{"compound": "AlCu3Ti2", "space_group": "#65", "method": "PET-OMat-S (machine-learned potential)", "remark": "without LO-TO splitting", "highest zone-center phonon [cm-1]": 311}
{"compound": "ZnGePAs", "space_group": "#9", "method": "PET-MAD-S 1.6 (machine-learned potential)", "remark": "without LO-TO splitting", "highest zone-center phonon [cm-1]": 353}